formula	space group	method	result
A15 Nb$_{3}$Ir	-	PBEsol+DMFT at 600 K with a fixed double counting	percentage of magnetic-ion-derived states at the poorer edge of the DMFT gap E$_{g}$, reported as 0 if E$_{g}$ is zero or set by a wide band 0.00 %
Ti4ZnGa5	P4/m	r2SCAN	bulk modulus B$_{0}$ 119 GPa
orthorhombic Sb$_{3}$Te	Cmcm, orthorhombic	r²SCAN+rVV10	volume 30.6 A^3/atom
γ-CuBr	F$\bar{4}$3m, cubic	r²SCAN+rVV10	total magnetic moment per atom 0.00 μB per atom